{"formula": "a Si dangling bond (backed by three O) near the interface of SiO2 on Si(001) (model 4)", "case": "3.3 Å into the amorphous SiO2 from interface 1, total charge +1, reaction: Si-H + H on an anion → bare Si + H2", "xc": "HSE", "remark": "one path at one site in one model; this method missed its lab check", "energy of the initial state relative to the neutral dangling bond alone, H2 in the gas and a hole at the valence edge of Si [eV]": -1.44, "energy of the transition state relative to the neutral dangling bond alone, H2 in the gas and a hole at the valence edge of Si [eV]": -0.39, "energy of the final state relative to the neutral dangling bond alone, H2 in the gas and a hole at the valence edge of Si [eV]": -0.62}